First-principles data

Na$_{2}$MgSiSe$_{4}$ in I$\bar{4}$2m, with the lattice vectors of MgAg$_{2}$SiSe$_{4}$; HSE06; mean distance to the nearest neighbour 2.406 Å; mean distance from the Na site to its 4 nearest neighbours 2.692 Å
Ag$_{2}$PdLiZr$_{8}$ in I4/mmm, strained +1.5% in shear between [100] and [001]; r²SCAN; mean distance to the nearest neighbour 2.955 Å; shortest distance from Zr to its first shell of neighbours 2.914 Å; longest distance from Zr to its first shell of neighbours 3.254 Å
GeSiO4 in Cmmm, -3% biaxial strain in the (001) plane, other dimensions held; r²SCAN; mean distance to the nearest neighbour 1.765 Å; shortest distance from Ge to its first shell of neighbours 1.837 Å; longest distance from Ge to its first shell of neighbours 1.848 Å
InPdAgSc in I$\bar{4}$m2, with the lattice vectors of ScIrPdIn; r²SCAN; mean distance to the nearest neighbour 2.812 Å; mean distance from the Ag site to its 12 nearest neighbours 2.909 Å
Ta2V2WMo in P4mm, on the lattice of Ta2V2WCr; r²SCAN; mean distance to the nearest neighbour 2.647 Å; mean distance from the Mo site to its 14 nearest neighbours 2.859 Å
AgSr$_{2}$As in Fm$\bar{3}$m, with the lattice vectors of Ba$_{2}$AgAs; r²SCAN; mean distance to the nearest neighbour 3.478 Å; mean distance from the Sr site to its 8 nearest neighbours 3.478 Å
Al$_{2}$TiHf in P4/mmm, strained +4.5% in shear between [001] and [110]; r²SCAN; mean distance to the nearest neighbour 2.865 Å; shortest distance from Ti to its first shell of neighbours 2.865 Å; longest distance from Ti to its first shell of neighbours 2.958 Å
Ga$_{3}$Cd in P4/mmm, with the lattice vectors of MgGa$_{3}$; r²SCAN; mean distance to the nearest neighbour 2.922 Å; mean distance from the Cd site to its 12 nearest neighbours 2.926 Å
SnCdO$_{3}$ in P2$_{1}$/m, uniaxially strained by -2.25% along [010], zero transverse strain; r²SCAN; mean distance to the nearest neighbour 2.050 Å; shortest distance from O to its first shell of neighbours 2.000 Å; longest distance from O to its first shell of neighbours 2.252 Å
PdFeRe in P3m1, with the lattice vectors of ReFeNi; GGA-PBEsol; mean distance to the nearest neighbour 2.464 Å; mean distance from the Pd site to its 12 nearest neighbours 2.612 Å
TaSe2 in R-3m, +2.25% shear strain between [1-100] and [11-20]; r2SCAN+D3(BJ); mean distance to the nearest neighbour 2.584 Å; shortest distance from Ta to its first shell of neighbours 2.584 Å; longest distance from Ta to its first shell of neighbours 2.595 Å
SbB$_{3}$P$_{2}$As$_{2}$ in P3m1, with the lattice vectors of AlB$_{3}$P$_{2}$As$_{2}$; r²SCAN; mean distance to the nearest neighbour 2.027 Å; mean distance from the Sb site to its 4 nearest neighbours 2.587 Å
AlInAsSb in Pmm2, (100) biaxial strain, ε$_{∥}$ = -3.6%, ε$_{⊥}$ = 0; r²SCAN; mean distance to the nearest neighbour 2.528 Å; shortest distance from As to its first shell of neighbours 2.468 Å; longest distance from As to its first shell of neighbours 2.593 Å
AgPdNb$_{4}$ in Cmmm, with the lattice vectors of Zr$_{4}$PdAg; r²SCAN; mean distance to the nearest neighbour 3.011 Å; mean distance from the Nb site to its 12 nearest neighbours 3.094 Å
IrTiGe in P$\bar{6}$m2, uniaxially strained by +1.5% along [0001], zero transverse strain; r²SCAN; mean distance to the nearest neighbour 2.588 Å; shortest distance from Ti to its first shell of neighbours 2.854 Å; longest distance from Ti to its first shell of neighbours 2.908 Å
Zn$_{3}$Mg$_{2}$STe$_{4}$ in R3m, (11$\bar{2}$0) biaxial strain, ε$_{∥}$ = +1.5%, ε$_{⊥}$ = 0; r²SCAN; mean distance to the nearest neighbour 2.620 Å; shortest distance from S to its first shell of neighbours 2.477 Å; longest distance from S to its first shell of neighbours 2.608 Å